Y6AlSn (P4/mmm) by GGA-PBEsol → lowest zone-center optical phonon frequency (negative if imaginary) 66.09 cm^-1, phonon resistivity ρ<sub>ph</sub> perpendicular to c at room temperature 60.41 micro-ohm cm, c-axis resistivity due to electron-phonon scattering at room temperature 60.15 micro-ohm cm, electron-phonon coupling strength λ 0.693, conduction-electron mean free path at room temperature 2.587 nm
triclinic Zn<sub>4</sub>Mg<sub>2</sub>Se<sub>3</sub>S<sub>2</sub>Te (P1) by GGA-PBEsol → E<sub>form</sub> -0.84 eV atom⁻¹